Zr5TiZn4 (P4/mmm) / r²SCAN / mean Bader charge (Zr): 0.86 e / mean Bader charge (Ti): 0.17 e / mean Bader charge (Zn): -1.12 e
La$_{4}$BiAsTe$_{2}$ (P2/m) / r2SCAN+rVV10 / mean Bader charge (La): 1.56 e / mean Bader charge (Bi): -1.61 e / mean Bader charge (As): -1.83 e / mean Bader charge (Te): -1.39 e
NaAgOsCl$_{6}$ (P-31c) / r²SCAN / mean Bader charge (Na): 0.88 e / mean Bader charge (Ag): 0.69 e / mean Bader charge (Os): 1.50 e / mean Bader charge (Cl): -0.51 e
BaGeSi (Pmmm) / r²SCAN / mean Bader charge (Ba): 1.25 e / mean Bader charge (Ge): -0.79 e / mean Bader charge (Si): -0.46 e
Sr$_{2}$CaAu$_{4}$Zn$_{3}$ (P-4m2) / r²SCAN / mean Bader charge (Sr): 1.44 e / mean Bader charge (Ca): 1.34 e / mean Bader charge (Au): -1.13 e / mean Bader charge (Zn): 0.10 e
C$_{12}$H$_{6}$N$_{4}$ (P-1) / r2SCAN+rVV10 / mean Bader charge (C): 0.37 e / mean Bader charge (H): 0.12 e / mean Bader charge (N): -1.28 e
MgRh$_{4}$Sn$_{6}$ (I-42m) / r²SCAN / mean Bader charge (Mg): 1.57 e / mean Bader charge (Rh): -1.00 e / mean Bader charge (Sn): 0.41 e
Mg2AgAu5 (I4/mmm) / r²SCAN / mean Bader charge (Mg): 1.64 e / mean Bader charge (Ag): -0.12 e / mean Bader charge (Au): -0.63 e